First-principles data

Crystal	Symmetry	System	Method	Remark	Result	expt.
CrSeI	Pmmn	-	r2SCAN+rVV10	the magnetic order is undecided	largest atomic magnetic moment 2.94 μB; J_s 0.43 T; lowest energy among non-FM spin configurations, referenced to FM 0.0 meV per magnetic atom	-
BiSbOS₂	P4/nmm	-	r2SCAN+rVV10	-	ΔE_f -0.73 eV/atom	-
Li₂TiCl₆ (lithium titanium chloride)	P-31m	gap: G0W0	the Bethe-Salpeter equation (on r2SCAN's bands, from G0W0's gap)	-	theoretical excitation energy of the lowest bright exciton (using the G0W0 quasiparticle gap) 2.93 eV	-
Ti2MoTc	Fm-3m	-	phonons alone in PBEsol, at 300 K	-	electron mean free path at 300 K 3.7 nm	-
Y₂CaH₄O₂	Imm2	-	r2SCANh	-	ΔE_f -1.84 eV/atom	-
TbAuSi	P63mc	-	PBEsol, harmonic	-	PBEsol highest phonon frequency ω_max 345 cm-1; PBEsol frequency of the most unstable phonon mode (negative, or 0 if no mode is unstable) 0 cm-1; PBEsol frequency of the lowest zone-center optical mode (imaginary given as negative) 70 cm-1; average Au vibrational frequency (PBEsol) 87 cm-1; single-axis r.m.s. vibration amplitude of gold at 298 K calculated with the PBEsol functional 0.099 Å; single-axis r.m.s. vibration amplitude of gold at 0 K calculated with the PBEsol functional 0.0353 Å	-
SrMgSi (strontium magnesium silicide)	Pnma	-	DFT (r2SCAN)	-	theoretical Kane energy E_P of the lowest direct interband transition 0.00 eV; theoretical energy of the absorption threshold above the fundamental gap 0.48 eV	-
TlScBr2F2	P4/mmm	-	DFT (r2SCAN)	-	ΔE_f -2.66 eV/atom	-
Ba(N3)2	C2/m	-	DFT (r2SCAN)	-	static dielectric constant κ 7.0	Ba(N3)2 (P21/m): static permittivity = 7.7
CaC2-type LuC2	I4/mmm	-	DFT (r2SCAN)	-	ΔE_f -0.31 eV/atom	formation enthalpy = -117 kJ/mol, or -0.404 eV/atom (298 K)
AsTeI	P3m1	-	r2SCAN+rVV10	-	mass density 5.72 g/cm3; formation energy ΔE_cp relative to the most competing phases -31 meV atom⁻¹; cohesive energy of the solid 2.46 eV/atom	-
Cu2Th5As2O8	I4/mmm	-	DFT (r2SCAN)	-	net spin moment 0.00 Bohr magnetons per atom	-